| Compound | Symmetry | Functional | Field gradient Vzz (Sr) [×10²¹ V/m²] | Field gradient's asymmetry (Sr) | Quadrupole coupling size (Sr) [MHz] | Highest NQR line (Sr) [MHz] | Field gradient Vzz (Ac) [×10²¹ V/m²] | Field gradient's asymmetry (Ac) |
|---|---|---|---|---|---|---|---|---|
| AcNOSr | No. 123 | r²SCAN | -8.81 | 0.00 | 65.0 | 10.8 | 23.6 | 0.00 |